Q: What does r2SCAN on r2SCAN+rVV10 geometries give for an S atom (bonded to 2 H, and to Hf of the surface; donating an H bond to O) of intact adsorbed H2S on pristine (001) facet of m-HfO2 (coverage 0.95 per nm²) (remark: the surface is metastable, as it has a lower form; at best metastable, as a reacted form is lower)?
A: The Bader charge of S (ground state) is -0.20 e, the Bader charge of S (with the core hole, counting its charge) is -0.18 e and the adsorbate's gain of Bader electrons with the core hole (which overstates the charge transfer) is 0.29.